Simulation summary

formula; symmetry; method; remark; energy of mixing ΔE_mix (reference states: TiIrNi2Ge2 and HfIrNi2Ge2, both in space group P4mm) [meV/atom]
tetragonal HfTiIr2Ni4Ge4; No. 107; GGA-PBEsol; doubtful: the cell and its end members may not have kept one structure; 3.748